Simulation summary

compound & system & method & average nearest-neighbor distance ⟨d_NN⟩ [Å] & geometric thickness (center to center of the outermost atoms) [Å] & nearest-neighbour separation between a substitutional atom and the host film [Å] \\
\hline
PtSnTe4 & (110)-oriented film, about 11 Å thick ({100} on the underlying cubic axes), with Zr for the outermost Pt & GGA-PBEsol & 2.747 & 9.401 & 2.762 \\